With sX-LDA, we obtain for Sc2SnGeSb2Te8 [Pm] (remark: doubtful: it includes the strain energy of another functional's geometry) a formation energy referenced to the R3m phases of ScSnSbTe4 and ScGeSbTe4 of 3.274 meV per atom.
Calculations on a (110)-oriented Fr2TlAlF6 surface [Fm-3m, No. 225] (film thickness 9.6 Å) with r2SCAN+D3(BJ) yield an E_surf of 0.4 J/m2.
With r2SCAN+D3(BJ), we obtain for a neutral Sc vacancy in Sc6Ga2O [Fm-3m, No. 225] (36-atom host supercell, chemical potentials taken from the elemental phases) an E_f of 1.1 eV.
With r2SCAN+D3(BJ), we obtain for a sheet of B2NAs [C2, No. 5] (1L nanosheet) an IP of 5.4 eV.
Calculations on Bi on the Hg site in ordered Mg0.5Cd0.25Hg0.25Se [I-42m, No. 121] (1 in every 4 substituted) with BLYP+D3 yield a calculated largest Eg near the Fermi energy of 1.160 eV and a calculated highest occupied to lowest unoccupied eigenvalue gap of 0.000 eV.
With MVS, we obtain for ordered Sn0.25Si0.75O2 [P-4m2, No. 115] an electron band mass of 0.78 m_e.
With DFT (LDA), we obtain for neutral N in an interstitial position in Y3SeS2 [P-3m1, No. 164] (simulation box of 24 atoms) a density of states within about 0.4 eV of the Fermi energy of 0.405 states/eV per atom.
With DFT (r2SCAN), we obtain for a (010)-oriented Au3Sb2 surface [Pbam, No. 55] (film thickness 8.4 Å) an E_surf of 0.4 J/m2.